wurtz-kesterite Ag$_2$ZnSiS$_4$, +1.5% biaxial strain in the (010) plane / r2SCAN / longest distance from Ag to its first shell of neighbours 2.681 Å / strain normal to the (010) plane -1.714 %